DFT results

Compound; Symmetry; Functional; Product of resistivity and electron mean free path along the least favourable axis [×10⁻¹⁶ Ω m²]
Sc₂SbSe; R3̄m, rhombohedral; r2SCAN; 17.3
Sr₂AuGa₂; C2/m, monoclinic; r2SCAN; 62.4